First-principles data

Formula & Case & Theory & Remark & Result \\
\hline
gaseous GaMeCl⁺ & singlet, cation of: chloro(methyl)gallium & ωB97X-D3(BJ) & - & d(Ga–C) 1.906 angstrom; d(Ga–Cl) 2.032 angstrom; ∠C–Ga–Cl 180 ° \\
free-standing HfO2 slab (parent phase: polar orthorhombic Pca21, orientation: (001), cation layers: 12) & polarization along c, per 26 Å² cell: 2 H2O on each side, 1 H⁺ removed from the positive side and added to the negative side & r2SCAN+rVV10 & not checked against measurements & d_7,8 (cation layers numbered from the P+ surface) 2.518 angstrom; d_8,9 (cation layers numbered from the P+ surface) 2.518 angstrom; d_9,10 (cation layers numbered from the P+ surface) 2.516 angstrom; d_10,11 (cation layers numbered from the P+ surface) 2.522 angstrom; d_11,12 (cation layers numbered from the P+ surface) 2.505 angstrom \\